Computed values

When Sc2SeSF2 (space group Pmm2) (3 + 3 superlattice) is calculated with PET-MAD-S 1.6 (machine-learned potential), the heat of formation is -2.95 eV atom⁻¹.
When ZrHfCrSe (space group Pmma) (2 + 2 superlattice) is calculated with r²SCAN, the average volume per atom is 19.0 Å³/atom.
When Sc4AuCu2Cd (space group R-3m, #166) is calculated with GGA-PBEsol, the average volume per atom is 18.4 Å³/atom.
We ran PET-OMat-S (machine-learned potential) on CaMgCu2 (space group P4/mmm, #123) and found that its average volume per atom is 18.9 Å³/atom.